## Pt5GaSn in P4/mmm
DFT (r2SCAN) results
D(EF): 0.45 per eV per atom

## ZrNb3 in Immm
DFT (r2SCAN) results
D(EF): 1.52 per eV per atom

## NiSbF in Pmmn
DFT (r2SCAN) results
D(EF): 0.39 per eV per atom

## HfRh8 in I4/mmm
DFT (r2SCAN) results
D(EF): 1.11 per eV per atom

## YbCo2Ge2 in I4/mmm
DFT (r2SCAN) results
D(EF): 0.62 per eV per atom

## RbCoNp2S4 in Cmcm
DFT (r2SCAN) results
D(EF): 0.20 per eV per atom

## Pd8ZnAs2 in Cm
DFT (r2SCAN) results
D(EF): 0.47 per eV per atom

## NdCoSb2 in P4/nmm
DFT (r2SCAN) results
D(EF): 0.39 per eV per atom